First-principles data

ScTiMn4 (space group #216), (111)-plane biaxial strain: -3% by GGA-PBEsol => DOS within ~0.2 eV of EF 1.186 states/eV per atom, electron spin polarization in an energy window around EF 23.70 %, largest local magnetic moment (spin contribution) 0.943 μ_B, E(ε) − E(0) 19.46 meV per atom, mean in-plane normal stress in the tension-positive convention -8.985 GPa